| Compound | Symmetry | System | Method | Surface energy [J/m²] |
|---|---|---|---|---|
| defect chalcopyrite HgIn2Te4 | I-4 | (100) surface | r²SCAN+rVV10 | 0.46 |
| Ag4SnSe5(112) | I4/m, #87 | - | r²SCAN+rVV10 | 0.59 |